| Compound | Case | Theory | Remark | Log10 of the uptake rate on Mo(110) over that on hydroxylated Si3N4 (400 °C) | Log10 of the uptake rate on Mo(110) over that on hydroxylated Si3N4 (550 °C) |
|---|---|---|---|---|---|
| bare Mo(110) versus β-Si3N4(0001) with 6.0 OH and 6.0 NH per nm² | initial uptake of MoCl5 after the inhibitor ethanol (100 Pa; a layer with a one-molecule gap in each cell wherever it stays), precursor at 10 Pa | transition-state theory on r2SCAN+rVV10 (no better than guessing on published processes) | this method missed its lab check on sticking probabilities; first steps on ideal surfaces, not a film's selectivity; the slab has a lower form; this approach missed its lab check on selectivity; uptake on Mo(110) is rough; uptake on hydroxylated Si3N4 may be too high | 4.8 | 4.7 |